DFT results

Crystal & Space group & Theory & Remark & net spin moment [μB/atom] \\
\hline
β-NaFeO2-type zinc germanium nitride & - & r2SCAN & - & 0.00 \\
L21 AlAu2Sc & - & r2SCAN & - & 0.00 \\
monoclinic TaLaN3 & P2_1/c & r2SCAN & - & 0.00 \\
MgNi4Ga3 & Im-3m & r2SCAN & - & 0.00 \\
tetragonal CuNi6Ti & P4/mmm & r2SCAN & - & 0.23 \\
monoclinic Pd5Li2P3 & C2/c & r2SCAN & - & 0.00 \\
monoclinic Mg3BaGe2 & C2/m & r2SCAN & - & 0.00 \\
orthorhombic CrY3C3 & Cmcm & PBEsol & - & 0.00 \\
orthorhombic Sc4O4Se3 & Amm2 & r2SCAN & - & 0.00 \\
monoclinic Bi2PtPdSr & P2_1/m & r²SCAN+rVV10 & - & 0.00 \\
tetragonal GaCo6Ge & P4/mmm & r2SCAN & - & 1.16 \\
hexagonal indium phosphate & P6_222 & r2SCAN & - & 0.00 \\
MgNi2O3 & Immm & r²SCAN+rVV10 & - & 0.00 \\
orthorhombic ZrLa2O5 & Pnma & PBEsol & - & 0.00 \\
orthorhombic RbYSe2O6 & Pnma & r²SCAN+rVV10 & - & 0.00 \\
cubic ordered Ba0.125Sr0.875TiO3 & Pm-3m & r2SCAN & - & 0.00 \\
Pr3NiTe & Cmcm & r2SCAN & 4f moments left out; the magnetic order is undecided & 0.07 \\
trigonal AlSiP & P3m1 & r2SCAN & - & 0.00 \\
orthorhombic Hf3S & Cmcm & r2SCAN & - & 0.00 \\
monoclinic Mg3Cs2H8 & C2/m & r2SCAN & - & 0.00 \\
tetragonal FeMo4B3 & I4/mcm & r2SCAN & - & 0.00 \\
trigonal BiGeTe3 & P-31m & rVV10 & - & 0.00 \\
hexagonal BiPb & P-6m2 & r2SCAN & - & 0.00 \\
D019 ZrNi3 & P63/mmc & r2SCAN & - & 0.00 \\
tetragonal copper(I) azide & I4_1/amd & r²SCAN+rVV10 & - & 0.00 \\
C11b Ni2Ta & - & r2SCAN & - & 0.00 \\
ZrTe3 & P21/m & r²SCAN+rVV10 & - & 0.00 \\
ZnAlAsS & Pmn21 & r2SCAN & - & 0.00 \\
rhombohedral TaHfC2 & R-3m & r2SCAN & - & 0.00 \\
tetragonal barium yttrium tantalate & I4/m & r2SCAN & - & 0.00 \\
Co21Ga2B6 & Fm-3m & r2SCAN & - & 0.90 \\
cubic ordered ZnSe0.75S0.25 & P-43m & r2SCAN & - & 0.00 \\